| crystal | symmetry | system | theory | remark | result |
|---|---|---|---|---|---|
| TiSn2PtSe8 | P1 | neutral Ti-on-Sn antisite (site 1 of 2), 24-atom cell | rVV10 | - | near-Fermi-level density of states (DOS, window half-width ≈ 0.4 eV) 0.354 states/eV per atom |
| Sc7CoBr12 | #148 | Hf substitutional on Sc (next to 5 Br and 1 Co), 14.3% Hf | DFT-HSE06 | - | calculated maximum bandgap in the neighbourhood of the Fermi energy 1.728 eV; calculated gap between the highest occupied and lowest unoccupied levels 1.348 eV; total spin magnetic moment of the cell 1 μ_B; maximum site-projected spin moment 0.661 μ_B |
| VCr5 | Cmmm | neutral Cr vacancy (next to 4 Cr and 4 V), 24-atom cell | vdW-DF-C09 | - | near-Fermi-level density of states (DOS, window half-width ≈ 0.4 eV) 0.741 states/eV per atom |
| Co2Ag2CuRu | #12 | - | DFT-r2SCAN | doubtful: the cell and its end members may not have kept one structure | excess enthalpy over a mechanical mixture of P2/m CoAgCu and P2/m CoAgRu 5.748 meV/atom |
| HfZrO4 | #115 | Ta substitutional on Hf, under +1.2% of biaxial strain in the (001) plane, 25% Ta | revTPSS | doubtful: the moment doesn't fit the electron count, so bands are partly filled on this k-mesh | total spin magnetic moment of the cell 0.735 μ_B; maximum site-projected spin moment 0.505 μ_B |
| Ba2CaTeO6 | Fm-3m | (110) surface, 8.9 Å film | DFT-PBEsol | - | CBM depth below vacuum 3.05 eV |
| Sc4TiIr5 (101) surface | #123 | 12.2 Å film | DFT (LDA) | - | near-Fermi-level density of states (DOS, window half-width ≈ 0.2 eV) 0.572 states/eV per atom |
| Ta2Mo2SSe7 | #6 | Te substitutional on Se (site 4 of 7), 1 in 14 | optB88-vdW | doubtful: it includes the strain energy of another functional's geometry | ΔE_sub 0.88 eV |
| Ti2Zr2MoC5 | R3m | Lu substituting for Zr (site 1 of 2), 1 in 8 | DFT-r2SCAN | - | near-Fermi-level density of states (DOS, window half-width ≈ 0.4 eV) 0.228 states/eV per atom |
| ZrTe | #129 | 2D sheet, 2 layers | DFT (LDA) | - | workfunction 3.84 eV |
| Ca3GaN | Pm-3m | neutral Ga vacancy, 35-atom cell, from the pure elements | PET-MAD-S 1.6 (machine-learned potential) | - | formation energy 0.48 eV |
| Pt2NiCuAl6 | #8 | - | SevenNet-0 (machine-learned potential) | - | VRH shear modulus G 32.71 GPa; modulus of elasticity (Hill average) 90.16 GPa; Poisson's ratio νH in the Hill approximation 0.378; polycrystalline longitudinal elastic wave velocity vl 4.796 km/s; isotropic aggregate VS 2.123 km/s; Debye temperature (elastic) 286.6 K |
| Y3CBi (10-10) surface | #194 | 11.7 Å film | DFT (LDA) | - | workfunction 3.08 eV |
| Bi5SbSe2Te7 | Cm | - | HSE06+D3 | - | calculated smallest valence-to-conduction band gap at the same k-point 0.606 eV |
| HfTiNbN3 | #156 | S substitutional on N (next to 3 Hf and 3 Nb), 1 in 27 | AM05 | doubtful: the result may have an error that comes from the set-up or the analysis | near-Fermi-level density of states (DOS, window half-width ≈ 0.4 eV) 0.408 states/eV per atom |
| Mg2TiAu3 | P4/mmm | (101) surface, 6.0 Å film | DFT-r2SCAN | - | surface energy γ 1.25 J m-2 |